Calculated properties

formula	system	theory	remark	quadrupole coupling C_Q of ⁶⁷Zn [MHz]
a-In–Ga–Zn–O with cation ratio In:Ga:Zn = 2:1:3	Zn atom (bonded to 5 O at 1.96 to 2.16 Å), defect-free, quenched sample 2	LAK on r2SCAN geometries	such values missed their lab check; a learned potential made the glass	31.0